zinc-blende aluminium arsenide [F-43m, cubic], hydrogen–oxygen complex (H<sub>i</sub>–O<sub>As</sub>), charge 0, Cs symmetry, local vibrational mode: the 8th highest of 10 found about its light atoms, in a phonon gap by DFT (r2SCAN) (remark: its lab check passed, but had no case like this; further local modes may be missing) -> isotopic shift in harmonic frequency when the defect's ¹⁶O is replaced by ¹⁸O -2.2 cm-1
amorphous oxide with a metal composition of In:Ga:Zn = 2:1:2, H on metal at an O vacancy holding one H (charge -1; with two electrons trapped on metals) by DFT (r2SCAN) (remark: such values missed their lab check, which had only other elements; a learned potential made the glass; most sites may ionize in a larger cell; some sites aren't minima in HSE06; some sites include a lasting rearrangement of the glass; most sites are probably less stable than at charge +1) -> mean magnitude of the ²H quadrupolar coupling constant C_Q over 10 sites 0.061 MHz, lowest absolute value of C_Q(²H) across 10 sites 0.030 MHz, ²H nuclear quadrupole coupling constant C_Q (absolute value, maximum over 10 sites) 0.091 MHz, spread (1 s.d.) in the absolute value of the nuclear quadrupole coupling constant C_Q of ²H among 10 sites 0.018 MHz
lanthanum-doped tetragonal ZrO<sub>2</sub> (space group P42/nmc) with La on 12.5% of its cation sites and compensating vacancies on 3.12% of its O sites, Zr<sub>28</sub>La<sub>4</sub>O<sub>62</sub> SQS supercell, one configuration, matched to the polar phase's (001) plane at +2% biaxial strain, own lowest-energy orientation by DFT (PBEsol) (remark: not checked against measurements; the tetragonal cell is distorted, and is tetragonal only on average) -> ε<sub>∞</sub> (mean) 5.36
polar orthorhombic (space group No. 29) ZrO<sub>2</sub> co-substituted with Y (6.25% of cation sites) and Ge (3.12% of cation sites) plus compensating O-site vacancies (1.56% of O sites), unstressed, one Zr<sub>29</sub>Y<sub>2</sub>GeO<sub>63</sub> special quasi-random structure, single-domain, long axis labelled 1, positive 3 along the polarization relative to the fluorite parent phase by DFT (PBEsol) (remark: not checked against measurements; functionals disagree widely) -> piezoelectric strain constant d<sub>33</sub> -1.9 pm/V, effective piezoelectric coefficient d33,f of a clamped film along c -3.37 pm/V
beta-Si3N4 [P63/m], C on Si's site next to interstitial H, net spin 0 μB at charge -1 and 1 μB at charge -2 by DD-r2SCAN + one-dimensional multiphonon theory with HSE06 coupling (remark: it has rearranged away from the named sites; one charge is never the lowest (negative U); one vibration describes it poorly; the carrier changes its orbital on the way; from an extrapolated curve; such values missed their lab check badly, and real capture can be far faster) -> σ<sub>n</sub>(T = 300 K) for direct multiphonon capture of an electron at a defect of charge -1 1.8e-19 cm²
initially clean Cu(110) after adsorption of 11.2 O atoms per nm², in-plane supercell area: 0.72 nm2 by r2SCAN+rVV10 (remark: a rebuilt layer, which a real surface needn't reach; r2SCAN+rVV10's magnetism here may be an artefact) -> Q<sub>Bader</sub> (mean, before modification) of surface Cu that ends up bonded to 1 added O -0.01 e, average Bader charge on surface Cu atoms with 1 added O, after surface modification 0.24 e, avg. Cu-Cu back bond length, surface before modification, intact bonds, surface Cu with 1 added O 2.521 Å, ⟨d(Cu–Cu)⟩ of the intact back bonds after modification for surface Cu bonded to 1 of the added O atoms 2.527 Å
monoclinic zirconium(IV) oxide, substitutional arsenic impurity at the zirconium site (AsZr), charge -2, spin 1/2, about C1 symmetry, nucleus: O with 3 Zr at 2.05 to 2.16 Å, 2.91 Å from the atom with the most spin by r2SCAN on HSE06 geometries (remark: this charge is never the stable one) -> ¹⁷O quadrupole coupling constant -0.95 MHz, atomic spin population (Voronoi partitioning) 0.013 electrons
gas-phase protolysis Rh(cod)Cp + N2H4 → Rh(NH2NH)(cod) + CpH, cod: 1,5-cyclooctadiene by PBE0-D3(BJ)//ωB97X-D3(BJ) (remark: the same calculation in ωB97M-V missed its lab check on activation energies; the saddle lies below the separated products) -> activation enthalpy at 298 K relative to the separated reactants on the singlet surface 115.3 kJ mol⁻¹